Ag₂CuSn (space group No. 25), +1% [001] uniaxial strain, lateral dimensions fixed
functional: r²SCAN
nearest-neighbor distance averaged over all atoms: 2.849 Å
minimum distance from Cu to its nearest neighbors: 2.838 Å
distance from copper to the furthest atom in its first coordination sphere: 3.007 Å

PtNi₃Al₄ (space group No. 123), +5.4% shear deformation between [001] and [110]
functional: r²SCAN
nearest-neighbor distance averaged over all atoms: 2.443 Å
minimum distance from Pt to its nearest neighbors: 2.575 Å
distance from platinum to the furthest atom in its first coordination sphere: 3.126 Å

NbMoSe₂Te₂, sheet
functional: GGA-PBEsol
nearest-neighbor distance averaged over all atoms: 2.622 Å
vertical distance between the top and bottom atoms: 3.976 Å
unit-cell edge length a: 3.328 Å
unit-cell edge length b: 6.221 Å
average distance from the Nb site to its 8 nearest neighbors: 2.724 Å

Nb₂MoO₆ (space group No. 136), -2.25% [001] uniaxial strain, lateral dimensions fixed
functional: r²SCAN
nearest-neighbor distance averaged over all atoms: 2.003 Å
minimum distance from Mo to its nearest neighbors: 2.042 Å
distance from molybdenum to the furthest atom in its first coordination sphere: 2.082 Å

Bi₂Cd (space group No. 139), at the lattice parameters of Bi₂Pd
functional: PBE+D3(BJ)
nearest-neighbor distance averaged over all atoms: 3.101 Å
average distance from the Cd site to its 8 nearest neighbors: 3.101 Å

LaGa2 (space group P6/mmm), on the lattice of LaCu2
functional: GGA-PBEsol
nearest-neighbor distance averaged over all atoms: 2.674 Å
average distance from the Ga site to its 3 nearest neighbors: 2.465 Å

InBNSb (space group No. 156), +2.4% biaxial strain parallel to (0001), zero out-of-plane strain
functional: r²SCAN
nearest-neighbor distance averaged over all atoms: 1.920 Å
minimum distance from Sb to its nearest neighbors: 2.355 Å
distance from antimony to the furthest atom in its first coordination sphere: 2.355 Å

GeSi₃ (space group No. 10), at the lattice parameters of SnSi₃
functional: r²SCAN
nearest-neighbor distance averaged over all atoms: 2.455 Å
average distance from the Ge site to its 4 nearest neighbors: 2.504 Å

In2SeS (space group P-6m2)
functional: PBE+D3(BJ)
nearest-neighbor distance averaged over all atoms: 2.592 Å
unit-cell edge length a: 3.950 Å
average distance from the In site to its 4 nearest neighbors: 2.640 Å

HfSn₂GeO₈ (space group No. 10), at the lattice parameters of HfTi₂GeO₈
functional: GGA-PBE
nearest-neighbor distance averaged over all atoms: 1.963 Å
average distance from the Sn site to its 6 nearest neighbors: 2.027 Å

La₂NiZnS₆ (space group No. 148), +3% biaxial strain parallel to (0001), zero out-of-plane strain
functional: GGA-PBE
nearest-neighbor distance averaged over all atoms: 2.500 Å
minimum distance from Ni to its nearest neighbors: 2.366 Å
distance from nickel to the furthest atom in its first coordination sphere: 2.366 Å

TaWC₂ (space group No. 123), +3.6% biaxial strain parallel to (100), zero out-of-plane strain
functional: r²SCAN
nearest-neighbor distance averaged over all atoms: 2.246 Å
minimum distance from C to its nearest neighbors: 2.246 Å
distance from carbon to the furthest atom in its first coordination sphere: 2.295 Å

ferrous selenide, sheet, at the lattice parameters of FeTe
functional: GGA-PBEsol
remark: doubtful: the cells may be in different spin or electronic states, so their differences needn't come from the stated change
nearest-neighbor distance averaged over all atoms: 2.274 Å
vertical distance between the top and bottom atoms: 2.841 Å
average distance from the Se site to its 4 nearest neighbors: 2.274 Å

ZrPN3 (space group Amm2), on the lattice of TiPN3
functional: r²SCAN
nearest-neighbor distance averaged over all atoms: 1.667 Å
average distance from the Zr site to its 5 nearest neighbors: 2.023 Å

Mo3SnS8 (space group Imm2), +2.25% biaxial strain in the (010) plane, other dimensions held
functional: PBE+D3(BJ)
nearest-neighbor distance averaged over all atoms: 2.440 Å
minimum distance from S to its nearest neighbors: 2.407 Å
distance from sulfur to the furthest atom in its first coordination sphere: 2.614 Å

WCrN2 (space group P-3m1), on the lattice of WMoN2
functional: GGA-PBE
nearest-neighbor distance averaged over all atoms: 2.161 Å
average distance from the Cr site to its 6 nearest neighbors: 2.136 Å

Bi₂OSeCl₂ (space group No. 115), at the lattice parameters of Bi₂OSCl₂
functional: GGA-PBEsol
nearest-neighbor distance averaged over all atoms: 2.784 Å
average distance from the Se site to its 4 nearest neighbors: 2.608 Å

W₂MoReS₈ (space group No. 187), +4.5% shear deformation between [11̄00] and [0001]
functional: PBE+D3(BJ)
nearest-neighbor distance averaged over all atoms: 2.400 Å
minimum distance from W to its nearest neighbors: 2.405 Å
distance from tungsten to the furthest atom in its first coordination sphere: 2.411 Å

antimony tritelluride, sheet
functional: GGA-PBEsol
nearest-neighbor distance averaged over all atoms: 3.013 Å
vertical distance between the top and bottom atoms: 7.342 Å
unit-cell edge length a: 4.240 Å
average distance from the Sb site to its 6 nearest neighbors: 3.061 Å

HfSn2S5Se, sheet, +0.75% biaxial strain in its plane
functional: r²SCAN
nearest-neighbor distance averaged over all atoms: 2.574 Å
vertical distance between the top and bottom atoms: 3.087 Å
minimum distance from Se to its nearest neighbors: 2.665 Å
distance from selenium to the furthest atom in its first coordination sphere: 2.762 Å

Al₆As₅Sb (space group No. 156), +1% biaxial strain parallel to (0001), zero out-of-plane strain
functional: GGA-PBE
nearest-neighbor distance averaged over all atoms: 2.506 Å
minimum distance from As to its nearest neighbors: 2.489 Å
distance from arsenic to the furthest atom in its first coordination sphere: 2.526 Å

SnSSe, sheet, biaxially strained in plane by -1.6%
functional: GGA-PBEsol
nearest-neighbor distance averaged over all atoms: 2.607 Å
vertical distance between the top and bottom atoms: 3.101 Å
minimum distance from S to its nearest neighbors: 2.577 Å
distance from sulfur to the furthest atom in its first coordination sphere: 2.577 Å

Ag₂AsO₃F (space group No. 15), -4.5% [100] uniaxial strain, lateral dimensions fixed
functional: GGA-PBEsol
nearest-neighbor distance averaged over all atoms: 1.877 Å
minimum distance from Ag to its nearest neighbors: 2.282 Å
distance from silver to the furthest atom in its first coordination sphere: 2.682 Å

SnGeSi₆O₁₆ (space group No. 5), +2% biaxial strain parallel to (010), zero out-of-plane strain
functional: GGA-PBEsol
nearest-neighbor distance averaged over all atoms: 1.651 Å
minimum distance from O to its nearest neighbors: 1.628 Å
distance from oxygen to the furthest atom in its first coordination sphere: 1.768 Å

lanthanum hexaboride (space group No. 221), at the lattice parameters of GdB₆
functional: GGA-PBEsol
nearest-neighbor distance averaged over all atoms: 1.825 Å
average distance from the La site to its 24 nearest neighbors: 3.004 Å

Ge₃Si₃N₈ (space group No. 166), +1.5% biaxial strain parallel to (0001), zero out-of-plane strain
functional: GGA-PBE
nearest-neighbor distance averaged over all atoms: 1.928 Å
minimum distance from Ge to its nearest neighbors: 1.920 Å
distance from germanium to the furthest atom in its first coordination sphere: 1.997 Å

copper difluoride, sheet, at the lattice parameters of AgF₂
functional: GGA-PBEsol
nearest-neighbor distance averaged over all atoms: 1.947 Å
vertical distance between the top and bottom atoms: 1.639 Å
average distance from the Cu site to its 4 nearest neighbors: 1.947 Å

tausonite (strontium titanium oxide), +2% [110] uniaxial strain, lateral dimensions fixed
functional: GGA-PBEsol
nearest-neighbor distance averaged over all atoms: 2.117 Å
minimum distance from Ti to its nearest neighbors: 1.948 Å
distance from titanium to the furthest atom in its first coordination sphere: 1.967 Å

Al₃PAsSb (space group No. 8), at the lattice parameters of Ga₃PAsSb
functional: GGA-PBE
nearest-neighbor distance averaged over all atoms: 2.457 Å
average distance from the Al site to its 4 nearest neighbors: 2.522 Å

WSeTe, sheet, +4.5% biaxial strain in its plane
functional: GGA-PBE
nearest-neighbor distance averaged over all atoms: 2.652 Å
vertical distance between the top and bottom atoms: 3.384 Å
minimum distance from W to its nearest neighbors: 2.602 Å
distance from tungsten to the furthest atom in its first coordination sphere: 2.754 Å

TaSnPtS6 (space group P3m1), -3% uniaxial strain along [1-100], other dimensions held
functional: rev-vdW-DF2
nearest-neighbor distance averaged over all atoms: 2.462 Å
minimum distance from Pt to its nearest neighbors: 2.373 Å
distance from platinum to the furthest atom in its first coordination sphere: 2.388 Å

TaNb₃Co₈ (space group No. 160), +3% biaxial strain parallel to (0001), zero out-of-plane strain
functional: GGA-PBEsol
nearest-neighbor distance averaged over all atoms: 2.494 Å
minimum distance from Nb to its nearest neighbors: 2.722 Å
distance from niobium to the furthest atom in its first coordination sphere: 2.988 Å